Calculated properties

At the GGA-PBE level, Li7VSn (space group Cmmm, orthorhombic) shows a heat of formation of 0.0 eV per atom.